DFT results

4H-CSi, Ca-for-Si substitution (Ca_Si), 4H, Si(k) site, q = -2, free-carrier scattering neglected, directionally averaged; HSE06 (partly with r2SCAN force constants) + T-matrix and Boltzmann transport (remark: the same calculation in r2SCAN missed its lab check on dopants that give free carriers; the defect's scattering is probably a little low; rough, as it's largely extrapolated to long waves; from a small supercell, whose images affect the defect strongly); κ_lat(300 K) at a defect concentration of 1×10²¹ cm⁻³: 74.9 W/m·K